First-principles data

## In-vacancy defect near the Al2O3–In0.5Ga0.5As(001) (cation-terminated) interface, 3.3 Å into the In0.5Ga0.5As from interface 2, the lower cation-terminated (001) face of In0.5Ga0.5As against Al2O3, at a site bonded to 4 As
HSE results
remark: one site in one model; one charge is only metastable; includes a wider rearrangement of the stack; the defect moves or rebonds away from this site; this method missed its lab check
vertical level above valence band of In0.5Ga0.5As (charge 0 to -1): 0.34 eV
relaxation energy after the vertical transition (charge 0 to -1): 0.54 eV
mass-weighted displacement ΔQ between the charge states (0/-1): 5.9 amu^½ Å

## an As vacancy near the interface of pseudomorphic In0.5Al0.5As on In0.5Ga0.5As(001), 9.5 Å into the In0.5Ga0.5As from interface 2, at a site bonded to 2 Ga + 2 In
HSE results
remark: one site in one model; one charge is only metastable; not converged with the cell's size; this method missed its lab check; includes rebonding
vertical level above valence band of In0.5Ga0.5As (charge -1 to -2): 1.58 eV
relaxation energy after the vertical transition (charge -1 to -2): 0.42 eV
vertical level above valence band of In0.5Ga0.5As (charge -2 to -1): 0.67 eV
relaxation energy after the vertical transition (charge -2 to -1): 0.49 eV
mass-weighted displacement ΔQ between the charge states (-1/-2): 9.0 amu^½ Å

## P_In near the pseudomorphic In0.5Ga0.5As/InP(001) heterointerface, 3.8 Å into the InP from interface 1, at a site bonded to 4 P
HSE results
remark: one site in one model; one charge is only metastable; this method missed its lab check
vertical level above valence band of In0.5Ga0.5As (charge +1 to 0): 0.76 eV
relaxation energy after the vertical transition (charge +1 to 0): 0.22 eV
vertical level above valence band of In0.5Ga0.5As (charge 0 to +1): 0.33 eV
relaxation energy after the vertical transition (charge 0 to +1): 0.21 eV
mass-weighted displacement ΔQ between the charge states (+1/0): 3.9 amu^½ Å